DFT results

Within MS0, Sn substituting for Bi in Mg2InBi (P4/mmm) (1 in 8) is found to have a density of electronic states g(E) within roughly 0.4 eV on either side of the Fermi level of 0.383 states/eV per atom.
A Hg dopant on an Ag site (Hg_Ag) in rhombohedral Mg₄PdAg₂ (R3̄m, no. 166) (site fraction 1/8) was studied in DFT-HSE06, where its density of electronic states g(E) within roughly 0.4 eV on either side of the Fermi level equals 0.281 states/eV per atom.